* perovskite CuSeO3 [Pnma, orthorhombic], at 600 K: r2SCAN median mean free path of heat-carrying phonons 11 nm, median group velocity of heat-carrying phonons 2.4 km/s, median τ_ph (heat carriers) 4.0 ps
* Aurivillius-phase SrBi2Ta2O9 [Cmc21], at 300 K: r2SCAN median mean free path of heat-carrying phonons 1.6 nm, median group velocity of heat-carrying phonons 1.9 km/s, median τ_ph (heat carriers) 1.1 ps
* Rb3KNa2Bi2 [P3m1, trigonal], at 300 K: r2SCAN+rVV10 median mean free path of heat-carrying phonons 17 nm, median group velocity of heat-carrying phonons 1.4 km/s, median τ_ph (heat carriers) 12 ps
* Ba2Ag(BO3)2 [C2/m, monoclinic], at 300 K: r2SCAN median mean free path of heat-carrying phonons 18 nm, median group velocity of heat-carrying phonons 2.2 km/s, median τ_ph (heat carriers) 7.7 ps